Computed values

cubic boron monophosphide, As_i
functional: r²SCAN
remark: the spin is unsure; a lower state may be missing
number of unpaired electrons in the +1 charge state: 0.0
number of unpaired electrons in the 0 charge state: 1
number of unpaired electrons in the -1 charge state: 0.0
m_loc(As), q = 0, PAW-sphere projection: 0.08 μ_B

Al7BN8 (space group Cm), Mo_B, ordered alloy
functional: r²SCAN
remark: the spin is unsure
number of unpaired electrons in the +3 charge state: 0.0
number of unpaired electrons in the +2 charge state: 1
number of unpaired electrons in the +1 charge state: 2
number of unpaired electrons in the -1 charge state: 4
m_loc(Mo), q = +2, PAW-sphere projection: 0.79 μ_B
m_loc(Mo), q = +1, PAW-sphere projection: 1.60 μ_B

low quartz (silicon dioxide), Fe_Si
functional: r²SCAN
number of unpaired electrons in the +1 charge state: 3
number of unpaired electrons in the 0 charge state: 4
number of unpaired electrons in the -1 charge state: 5
number of unpaired electrons in the -2 charge state: 4
m_loc(Fe), q = +1, PAW-sphere projection: 2.43 μ_B
m_loc(Fe), q = 0, PAW-sphere projection: 3.30 μ_B

wurtzite beryllia (space group P63mc), Si_O
functional: r²SCAN
remark: the spin is unsure
number of unpaired electrons in the -2 charge state: 0.0

3C-SiC (space group F-43m), Sc on C's site
functional: r²SCAN
number of unpaired electrons in the +4 charge state: 1
number of unpaired electrons in the +3 charge state: 0.0
number of unpaired electrons in the +2 charge state: 1
number of unpaired electrons in the +1 charge state: 0.0
m_loc(Sc), q = +4, PAW-sphere projection: 0.31 μ_B
m_loc(Sc), q = +2, PAW-sphere projection: 0.19 μ_B

Ge (germanium), Pt_Ge
functional: r²SCAN
remark: the spin is unsure
number of unpaired electrons in the 0 charge state: 0.0
number of unpaired electrons in the -1 charge state: 1
m_loc(Pt), q = -1, PAW-sphere projection: 0.21 μ_B

h-boron nitride, Al_B
functional: r²SCAN+rVV10
number of unpaired electrons in the +1 charge state: 1
number of unpaired electrons in the 0 charge state: 0.0
number of unpaired electrons in the -2 charge state: 0.0

rhombohedral yttrium oxide fluoride, As_F
functional: r²SCAN
number of unpaired electrons in the +4 charge state: 0.0
number of unpaired electrons in the +2 charge state: 0.0
number of unpaired electrons in the +1 charge state: 1
number of unpaired electrons in the 0 charge state: 0.0
number of unpaired electrons in the -1 charge state: 1
number of unpaired electrons in the -2 charge state: 0.0

ZnInGaO4 (IGZO) (space group R3m), W_Zn
functional: r²SCAN
remark: the spin is unsure
number of unpaired electrons in the +4 charge state: 0.0
number of unpaired electrons in the +3 charge state: 1
m_loc(W), q = +3, PAW-sphere projection: 0.79 μ_B

B-tantalum(V) oxide, Sb_Ta
functional: r²SCAN
number of unpaired electrons in the +1 charge state: 1
number of unpaired electrons in the 0 charge state: 0.0
number of unpaired electrons in the -2 charge state: 0.0

AlSb (space group F-43m), La on Al's site
functional: r²SCAN+rVV10
number of unpaired electrons in the +1 charge state: 1
number of unpaired electrons in the 0 charge state: 0.0
m_loc(La), q = +1, PAW-sphere projection: 0.09 μ_B

3R-molybdenum(IV) sulfide (space group R3m), Cr_i
functional: r²SCAN+rVV10
remark: a lower state may be missing
number of unpaired electrons in the +2 charge state: 4
number of unpaired electrons in the +1 charge state: 5
number of unpaired electrons in the 0 charge state: 4
m_loc(Cr), q = +2, PAW-sphere projection: 3.18 μ_B
m_loc(Cr), q = +1, PAW-sphere projection: 3.43 μ_B
m_loc(Cr), q = 0, PAW-sphere projection: 3.40 μ_B

monoclinic ZrO2 (space group P21/c), interstitial Pt
functional: r²SCAN
remark: the spin is unsure; a lower state may be missing
number of unpaired electrons in the +3 charge state: 1
number of unpaired electrons in the +2 charge state: 0.0
number of unpaired electrons in the 0 charge state: 0.0
m_loc(Pt), q = +3, PAW-sphere projection: 0.45 μ_B

zircon-type ZrSiO4, Mg_Zr
functional: r²SCAN
number of unpaired electrons in the 0 charge state: 0.0
number of unpaired electrons in the -1 charge state: 1
number of unpaired electrons in the -2 charge state: 0.0

zinc-blende GeSi (space group F-43m), Sr_Si
functional: r²SCAN
number of unpaired electrons in the +1 charge state: 1
number of unpaired electrons in the 0 charge state: 0.0
number of unpaired electrons in the -1 charge state: 1
number of unpaired electrons in the -2 charge state: 0.0
m_loc(Sr), q = +1, PAW-sphere projection: 0.09 μ_B
m_loc(Sr), q = -1, PAW-sphere projection: 0.05 μ_B

MgO (magnesia), Co_i
functional: r²SCAN
remark: a lower state may be missing
number of unpaired electrons in the +3 charge state: 4
number of unpaired electrons in the +2 charge state: 3
number of unpaired electrons in the +1 charge state: 2
number of unpaired electrons in the 0 charge state: 1
number of unpaired electrons in the -1 charge state: 0.0
m_loc(Co), q = +3, PAW-sphere projection: 2.68 μ_B

ScAl7N8 (space group Cm), Si_Al, ordered alloy, Wyckoff position 4b, coordinated by 4 N at an average distance of 1.89 Å
functional: r²SCAN
number of unpaired electrons in the +1 charge state: 0.0
number of unpaired electrons in the 0 charge state: 1

tetragonal perovskite barium titanium oxide, Ru_i
functional: r²SCAN
remark: the perfect host is probably unstable at 0 K; the spin is unsure; a lower state may be missing
number of unpaired electrons in the +4 charge state: 4
number of unpaired electrons in the +3 charge state: 3
number of unpaired electrons in the +2 charge state: 2
number of unpaired electrons in the +1 charge state: 1
number of unpaired electrons in the 0 charge state: 0.0
m_loc(Ru), q = +4, PAW-sphere projection: 2.50 μ_B

AlAs (aluminium arsenide), Si_Al
functional: r²SCAN
number of unpaired electrons in the +1 charge state: 0.0
number of unpaired electrons in the 0 charge state: 1

GeSi3 (space group P-4m2), Nb_Ge, ordered alloy
functional: r²SCAN
remark: the spin is unsure
number of unpaired electrons in the +1 charge state: 0.0
number of unpaired electrons in the 0 charge state: 1
number of unpaired electrons in the -1 charge state: 2
m_loc(Nb), q = 0, PAW-sphere projection: 0.67 μ_B
m_loc(Nb), q = -1, PAW-sphere projection: 1.11 μ_B

GeAsSe (space group Pnna), interstitial Ru
functional: r²SCAN+rVV10
remark: the spin is unsure; a lower state may be missing; the guest may have taken a host atom's site
number of unpaired electrons in the -2 charge state: 0.0

zinc-blende cadmium(II) sulfide (space group F-43m), Sn_S
functional: r²SCAN
remark: the spin is unsure
number of unpaired electrons in the +4 charge state: 0.0
number of unpaired electrons in the 0 charge state: 2
number of unpaired electrons in the -1 charge state: 1
m_loc(Sn), q = 0, PAW-sphere projection: 0.54 μ_B
m_loc(Sn), q = -1, PAW-sphere projection: 0.27 μ_B

Ge4Se3S (space group P-1), C on Se's site, an ordered alloy, on the 2i site with 3 Ge neighbours at a mean 2.57 Å
functional: r²SCAN+rVV10
number of unpaired electrons in the 0 charge state: 0.0
number of unpaired electrons in the -1 charge state: 1
number of unpaired electrons in the -2 charge state: 0.0
m_loc(C), q = -1, PAW-sphere projection: 0.06 μ_B

zinc-blende ZnSe (space group F-43m), interstitial P
functional: r²SCAN
remark: the spin is unsure; a lower state may be missing
number of unpaired electrons in the +3 charge state: 0.0
number of unpaired electrons in the +2 charge state: 1
number of unpaired electrons in the +1 charge state: 0.0
number of unpaired electrons in the 0 charge state: 1
number of unpaired electrons in the -1 charge state: 0.0
m_loc(P), q = +2, PAW-sphere projection: 0.22 μ_B

YAG (yttrium aluminum garnet), C_O
functional: r²SCAN
number of unpaired electrons in the -2 charge state: 0.0

CuAu-ordered GaAlAs2, Mo_Al, ordered alloy
functional: r²SCAN
remark: the spin is unsure
number of unpaired electrons in the +1 charge state: 2
number of unpaired electrons in the -1 charge state: 0.0
m_loc(Mo), q = +1, PAW-sphere projection: 1.71 μ_B

zinc-blende GaP (space group F-43m), As on Ga's site
functional: r²SCAN
number of unpaired electrons in the +2 charge state: 0.0
number of unpaired electrons in the +1 charge state: 1
number of unpaired electrons in the 0 charge state: 0.0
number of unpaired electrons in the -1 charge state: 1
m_loc(As), q = +1, PAW-sphere projection: 0.10 μ_B
m_loc(As), q = -1, PAW-sphere projection: 0.25 μ_B

2H-WS2 (space group P63/mmc), Si on S's site
functional: r²SCAN+rVV10
number of unpaired electrons in the -1 charge state: 1
number of unpaired electrons in the -2 charge state: 0.0
m_loc(Si), q = -1, PAW-sphere projection: 0.24 μ_B

zinc-blende InAs (space group F-43m), interstitial Mn
functional: r²SCAN+rVV10
remark: a lower state may be missing
number of unpaired electrons in the +2 charge state: 5
m_loc(Mn), q = +2, PAW-sphere projection: 4.21 μ_B

rhombohedral germanium monotelluride, Mo_Ge
functional: r²SCAN+rVV10
remark: the spin is unsure
number of unpaired electrons in the +1 charge state: 3
m_loc(Mo), q = +1, PAW-sphere projection: 2.49 μ_B

GaSb (gallium(III) antimonide), Ni_Ga
functional: r²SCAN+rVV10
number of unpaired electrons in the 0 charge state: 1
number of unpaired electrons in the -1 charge state: 0.0
number of unpaired electrons in the -2 charge state: 1

cuprite dicopper oxide, Ga_Cu
functional: r²SCAN
number of unpaired electrons in the +2 charge state: 0.0
number of unpaired electrons in the +1 charge state: 1
number of unpaired electrons in the 0 charge state: 0.0
m_loc(Ga), q = +1, PAW-sphere projection: 0.13 μ_B